DFT results

RPBE//rev-vdW-DF2 run on the reaction Ru(Me-amd)2(CO)2(g) + Si2H6(g) → Ru(s) + 2 SiH3N(C(CH3)(NCH3))(CH3)(g) + 2 CO(g), Me-amd: N,N'-dimethylacetamidinate (remark: this method missed its lab check, putting depositions too far uphill) finished: electronic energy change of the reaction, ΔE = 0.61 eV, free energy change of the reaction at 200 °C, 1 bar of each gas = -0.85 eV, free energy change of the reaction at 300 °C, 1 bar of each gas = -1.13 eV, free energy change of the reaction at 400 °C, 1 bar of each gas = -1.41 eV
DFT (r2SCAN) run on a-In–Ga–Zn–O with cation ratio In:Ga:Zn = 1:3:2, H on metal at interstitial H (charge -1) (remark: such values missed their lab check, which had only other elements; a learned potential made the glass; some sites aren't minima in HSE06; some sites include a lasting rearrangement of the glass; most sites probably have a lower form) finished: size of the quadrupole coupling C_Q of ²H (mean over the 8 sites where it's bonded to 1 In and 1 Zn) = 0.053 MHz, size of the quadrupole coupling C_Q of ²H (mean over the 3 sites where it's bonded to 2 Zn) = 0.069 MHz
LAK on r2SCAN geometries run on amorphous In-Ga-Zn oxide (In:Ga:Zn = 2:1:2), In atom (bonded to 5 O at 2.05 to 2.29 Å), defect-free, quenched sample 1 (remark: such values missed their lab check, which had only other elements; a learned potential made the glass) finished: ¹¹⁵In quadrupole coupling C_Q (eQV_zz/h) = -164 MHz
r2SCAN+rVV10 run on α-cristobalite SiO2(101) with 4.9 F per nm², etch step (*O)SiF3 + HF(g) + NH3(g) → *OH + NH3(g) + SiF4(g) (HF breaking the last Si-O back bond, with NH3 as the proton's relay; once the site has reacted with 2 HF), 1.63 nm² cell (remark: the saddle covers only a later part of the step; charges from the smooth valence density) finished: Bader charge QB (reacting Si, TS) = 3.29 e, Bader charge QB (reacting O, TS) = -1.51 e, Bader charge QB (reacting F, TS) = -0.83 e, Bader charge QB (reacting N, TS) = -1.32 e
transition-state theory on RPBE with r2SCAN+rVV10's prefactor run on a single Cu adatom on Cu(111) with Pb in a quarter of its top layer (remark: not checked against measurements; the added element's arrangement is assumed) finished: single-path hopping rate in the most favourable direction at 25 °C = 130000 s⁻¹, single-path hopping rate in the most favourable direction at 100 °C = 3.8e+06 s⁻¹, single-path hopping rate in the most favourable direction at 250 °C = 1.8e+08 s⁻¹, single-path hopping rate in the most favourable direction at 400 °C = 1.5e+09 s⁻¹
r2SCAN+rVV10 run on HCl on O-terminated TiN(111), with 1 ML O in the next-layer N sites and 1/3 of the O atoms capped by H, molecularly adsorbed at 1.08 per nm² (remark: an idealized termination) finished: shortest Cl-H···O hydrogen bond length, from adsorbate H to acceptor O = 1.42 Å, largest Δr(Cl–H) upon adsorption = 0.121 Å
PBE0-D3(BJ) run on gaseous BH2OC(CF3)(CHC(CF3)(O)) finished: minimum B–H bond length = 1.190 Å, max. B-H bond length = 1.21 Å, distance between bonded B and O atoms = 1.54 Å, distance between bonded C and O atoms = 1.26 Å, shortest C–C bond = 1.390 Å, maximum C-C bond length = 1.53 Å
r2SCAN+rVV10 run on Nb_5 cluster on monolayer WSe₂, lowest-energy structure found, unreacted with the surface (remark: this method missed its lab check; the program warned about an electronic state) finished: energy released per atom when isolated adatoms aggregate into the cluster (positive if exothermic) = 2.39 eV, E_(N−1) + E1 − EN (adsorbed clusters and isolated adatom) = 3.70 eV, energy per atom above the bulk-metal reference = 2.69 eV, mean adsorption energy per atom relative to free atoms (positive = exothermic) = 4.07 eV, dissociation energy into adsorbed 3-atom and 2-atom clusters = 4.79 eV
DFT (r2SCAN) run on monoclinic HfO2 in P21/c, Si on Hf's site next to interstitial O, charge -2, at a 3-fold site of O, C1 symmetry, atom: the defect's O, with 3 Hf and 3 O as neighbours finished: highest single-atom vibrational wavenumber with all other atoms frozen = 612 cm^-1, Einstein wavenumber along the intermediate principal axis (all other atoms fixed) = 525 cm^-1, Einstein wavenumber along the softest principal axis (all other atoms fixed) = 353 cm^-1
RPBE//rev-vdW-DF2 run on *Al(CH₃)₃ + *RhCl₃ → *Al(CH₃)₃Cl + *RhCl₂ on the mixed Al/Rh-terminated RhAl(110) surface (remark: close to its periodic image, so may depend on the cell's size; further bonds break past the saddle) finished: activation energy relative to the separately adsorbed reactants = 0.37 eV
DFT (r2SCAN) run on nitrogen incorporated in place of oxygen in an amorphous Ga-Zn-O network (Ga-to-Zn ratio of 2 to 1), on a host O site, original nearest neighbours Ga (1.83 Å), Ga (1.94 Å) and Zn (2.09 Å) (remark: a learned potential made the glass; not checked against measurements, and a related check on crystals missed; one site in one model; includes a lasting rearrangement of the glass) finished: transition level (1+/1-) above Ev = 0.75 eV
DFT (r2SCAN) run on tetragonal-phase WSi₂(110) / TiN(111) (Ti-terminated) coincidence interface containing interstitial O, preferred interstitial site, one solute in every 0.71 nm², 4:9 surface cells coincident, 0.2° twist, TiN lattice strained by 1.2% and 0.4% (remark: not checked against measurements; an idealized interface, with no sites tried inside the TiN) finished: segregation energy, E_seg, with the solute at an interstitial site in bulk WSi₂ as reference (negative for attraction) = -4.12 eV
r2SCAN+rVV10 run on SiH3(NMe2) adsorbed on bare monoclinic ZrO2(-111), molecularly adsorbed at 0.75 per nm² finished: sum of the net atomic Bader charges over the adsorbate = 0.20 e, vacuum level shift upon adsorption = -0.13 eV
rev-vdW-DF2//r2SCAN+rVV10 run on F-adsorbed Al(100) (θ = 25.1 F/nm², initially adsorbate-free surface), reaction HF(g) → F(surface) + 1/2 H2(g), 1.27 nm² surface cell (remark: r2SCAN+rVV10 missed its lab check; a rebuilt layer, which a real surface needn't reach) finished: cumulative average reaction energy up to this coverage, starting from zero = -2.02 eV
DFT-LDA run on rock-salt MgO with 1 Be for Mg in 16 formula units, (111) film clamped to the lattice of TiN, space group Cm, pseudocubic axes a ≤ b ≤ c, single domain at 0 K and fixed strain (remark: not checked against measurements; r2SCAN+rVV10 missed a lab check of how strain shifts anatase's soft mode; r2SCAN+rVV10 misses the rise in permittivity seen in real (Be,Mg)O films) finished: through-thickness polarization induced by a 1 MV/cm field (polarity with the stronger response) = 0.79 μC cm⁻², stored energy density at an out-of-plane field of 1 MV/cm in the softer direction = 0.40 J/cm³
B3LYP-D4/C-PCM run on intermediate in the aqueous cleavage of the Si-Si bond of Si(SiH3)F2-SiH3 (a cluster model of silicon) by HF with HCl, 3 further explicit waters, etchant at 1 mol/L, its parts already together, associative path; at this point: adduct finished: internuclear distance of the scissile Si–Si bond to the leaving group = 2.351 Å